DFT results

| crystal | space group | case | method | result | lab value |
|---|---|---|---|---|---|
| Li₃Fe₃GeAs₂ | #189 | - | r²SCAN | ρ_calc 5.05 g cm⁻³; cohesion energy 3.48 eV atom⁻¹; electronic density of states at the Fermi level N(EF) 0.397 per eV per atom | - |
| ThMnNi₄ | #66 | - | r²SCAN | ρ_calc 9.98 g cm⁻³; E_compound − E_competing phases 12 meV per atom; cohesion energy 4.99 eV atom⁻¹; electronic density of states at the Fermi level N(EF) 0.51 per eV per atom | - |
| Bi₂PoO₂ | #139 | - | r2SCAN+rVV10 | ρ_calc 10.54 g cm⁻³; E_compound − E_competing phases 13 meV per atom; cohesion energy 3.59 eV atom⁻¹; electronic density of states at the Fermi level N(EF) 0.07 per eV per atom | - |
| LaB₃O₆ | #9 | NSP calculation | PBE | ρ_calc 4.58 g cm⁻³; cohesion energy 6.88 eV atom⁻¹ | LaB3O6 (C2/c): density 4.2 g/cm³ (single crystal, X-ray density, X-ray diffraction) |